Computed values

formula & symmetry & system & functional & remark & result \\
\hline
monolayer of WSe2 & - & one impact of a neutral 25 eV Ar atom, incident along the normal, aimed at a point 0.1 Å from the middle of the widest gap between the top atoms, on a line that passes 1.81 Å from Se at the top and 1.94 Å from Se at the top, slab at 0 K, depths below the host's highest atom, negative above it & r2SCAN molecular dynamics & one trajectory, not a mean & slab kinetic energy at 223 fs 9.74 eV; slab kinetic energy at 306.2 fs 7.18 eV \\
4H-SiC & - & (Ti$_{Si}$–N$_{i}$) defect complex, 4H polytype, charge 0, spin 1/2, on the quasi-cubic site of Si, about Cs symmetry, nucleus: N with 1 C at 1.34 Å, 1 Si at 1.67 Å and 1 Ti at 1.92 Å, part of the defect and with the most spin & HSE & - & isotropic ¹⁴N hfcc 21.1 MHz; nitrogen-14 anisotropic hyperfine parameter (A∥ − a)/2 27.2 MHz; net spin within the atom's Voronoi cell 0.499 electrons; s-orbital spin population in the atom's PAW sphere 0.014 electrons; site-projected net spin of p character (PAW sphere) 0.354 electrons \\
cubic HfN & Fm-3m & Os$_{i}$ migration & RPBE on r2SCAN geometries & not checked against measurements & activation energy for migration in three dimensions 0.63 eV; solution energy at the highest saddle point, relative to bulk Os 10.46 eV; relative energy of the true interstitial configuration, referenced to the most stable configuration with the atom on a host site 0.40 eV; migration barrier for purely interstitial diffusion, without occupying a host lattice site 0.23 eV \\
(CH3)2NNH2(ads) on Mo(110) precovered with cyclopentadienyl (Cp) groups at 2.3 per nm² & - & slab cell with a surface area of 1.75 nm² & optB88-vdW//rev-vdW-DF2 & the same calculation in rev-vdW-DF2 missed its lab check on clean surfaces & adsorption energy E$_{ads}$ (negative = bound) -1.22 eV \\
lone Ag ad-atom on Ni(100) & - & - & r2SCAN+rVV10 & this method missed its lab check on metal adatoms & adsorption energy relative to the free atom (negative = bound) -3.096 eV \\
amorphous oxide of In and Zn in the atomic ratio 1:2 & - & H on metal at interstitial H (charge -1) & LAK on r2SCAN geometries & such values missed their lab check, which had only other elements; a learned potential made the glass; some sites may ionize in a larger cell; some sites aren't minima in HSE06; some sites include a lasting rearrangement of the glass; most sites probably have a lower form & mean absolute value of C_Q(H-2) over the 6 sites bonded to 1 In plus 2 Zn 0.053 MHz; mean magnitude of the nuclear quadrupole coupling constant C_Q of ²H over the 6 sites bonded to 2 Zn 0.053 MHz \\
amorphous oxide of In and Zn in the atomic ratio 1:1 & - & O atom (bonded to 1 In and 3 Zn; 3.43 Å from the defect) (the lower in coupling of 2 such) at an O vacancy holding one H (charge -1; as H on metal; the missing O was bonded to 1 In and 2 Zn; nearest metals Zn at 1.7 Å, In at 1.9 Å, Zn at 2.0 Å, Zn at 3.1 Å and Zn at 3.4 Å) & LAK on r2SCAN geometries & such values missed their lab check; a learned potential made the glass; it may ionize in a larger cell; metals trap two of the electrons, and in HSE06 such forms are almost never as stable as charge +1 & NQCC C_Q for ¹⁷O -1.77 MHz \\
second transition state in the aqueous cleavage of the Hf-N bond of HfF3-NH2 (a cluster model of the oxidised surface of a nitride of Hf) by F⁻ & - & 3 further explicit waters, etchant at 1 mol/L, a path on which the metal first binds the new group; at this point: Hf-N breaks & B3LYP-D4/C-PCM & - & length of the Hf–N bond to the leaving group 3.061 Å; imaginary-mode frequency ν$_{i}$ (magnitude) 126 cm^-1 \\
α-cristobalite SiO$_{2}$(101) at a hydroxyl coverage of 4.9 nm⁻² (one OH per silanol Si) & - & reaction O-H* + O-Zr(NMe2)3* → (O)2Zr(NMe2)2* + HNMe2 (later ligand exchange; following O-H* + Zr(NMe2)4 → O-Zr(NMe2)3* + HNMe2; the grafted Zr is bonded to one O and one OH of the surface), A$_{cell}$ = 1.63 nm² & HSE06-D3(BJ)//r2SCAN+rVV10 & the starting surface has a lower form & computed E$_{gap}$ (thin slab, incl. surface states, before reaction) 4.57 eV; ε$_{HOMO}$ of the starting slab relative to the vacuum level -5.61 eV; E$_{LUMO}$ of the slab vs. vacuum (before the step) -1.03 eV; computed band gap E$_{g}$ of the thin slab with surface states at the transition-state geometry 4.65 eV; computed gap between the highest occupied and lowest unoccupied levels of the reacted thin slab (surface states included, any gaseous product removed) 4.80 eV; energy of the slab's highest occupied state with respect to vacuum after reaction and desorption of any gaseous byproduct -6.12 eV \\
pre-reaction complex of the gas-phase ligand exchange ScBr$_{3}$ + GeH$_{4}$ → ScHBr$_{2}$ + GeH$_{3}$Br & - & singlet state & r2SCAN-D4//ωB97X-D3(BJ) & not checked against measurements & H(298 K) − ΣH(free reactants, 298 K) -41.2 kJ mol⁻¹ \\
a single Sn adatom on Si(111), with one H on each top Si atom & - & - & r2SCAN+rVV10 & this method missed its lab check on metal adatoms; it has partly or wholly broken a bond of the surface & adsorption energy relative to the free atom (negative = bound) -1.550 eV \\
S substitution for Si at the (114)[1-10] symmetric tilt GB in C11b-type WSi$_{2}$ & - & Si substitutional site, 3.5 Å off the boundary plane, 1 solute/0.82 nm² & r²SCAN & not checked against measurements & energy change on moving the solute from a substitutional site in bulk WSi$_{2}$ to the segregation site -0.55 eV \\
amorphous Ga-Zn oxide (Ga:Zn = 2:1) & - & O atom (bonded to 3 Ga; 3.72 Å from the defect) at an O vacancy holding one H (charge +1; as H on metal; the missing O was bonded to 2 Ga and 2 Zn; nearest metals Ga at 1.7 Å, Ga at 2.2 Å, Zn at 2.5 Å, Zn at 2.5 Å and Zn at 2.9 Å) & r²SCAN & not checked against measurements; a learned potential made the glass; without the cell's charged background, about 0.2 eV higher per unit of positive charge; with the core hole its sign may differ & initial-state O 1s binding energy relative to the average for oxygen in the defect-free film 0.67 eV; change in the atom's initial-state O 1s binding energy on introducing the defect 0.14 eV \\
alpha-Al$_{2}$O$_{3}$ & R-3c & Co$_{i}$ center, charge +1, spin 1, about S6 symmetry, nucleus: Al with 6 O at 1.83 to 2.03 Å, 2.81 Å from the atom with the most spin, mean of 6 alike & HSE & the isotropic part lacks core polarization & ²⁷Al isotropic hyperfine coupling constant -0.70 MHz; b(²⁷Al) = (A$_{∥}$ − A$_{iso}$)/2 0.85 MHz \\
adsorbate-free Al(111) & - & surface Al atom (bonded to 6 Al, and to N of the adsorbate; 0.7 Å above the adsorbate-free surface's top heavy atom) beside the adsorbed product of the step SiH3(NiPr2) → SiH3* + NiPr2*, at a coverage of 0.91/nm² & r2SCAN+rVV10 & the product may have lower forms & shortest Al–Al bond length 2.88 Å; d$_{max}$(Al–Al) 2.94 Å; length of the Al-N bond to the adsorbed species 1.84 Å \\
YSi & Cmcm & randomly placed Si atoms on Y sites, 6.2 per 100 lattice sites, or 12% of the Y sites & GGA-PBEsol & many defects may have changed form on relaxing & calculated density 4.37 g/cm³; volume change relative to the perfect crystal with the same number of lattice sites (uncertainty at least 0.5 percentage points) -1.3 % \\